GaAlO3 (R-3); PBEsol+D3(BJ) (remark: doubtful: it includes the strain energy of another functional's geometry); energy relative to the R32 ordering: -4.634 meV atom⁻¹